{"compound": "monoclinic HfO₂", "space_group": "P2₁/c", "system": "interstitial lithium atom neighboring an yttrium atom occupying a hafnium lattice site, charge -1, spin 1/2, about C1 symmetry, nucleus: Hf with 7 O at 2.06 to 2.27 Å and 1 Li at 2.44 Å, with the most spin", "method": "r2SCAN on HSE06 geometries", "remark": "this charge is never the stable one", "local spin population from Voronoi analysis [electrons]": 0.265}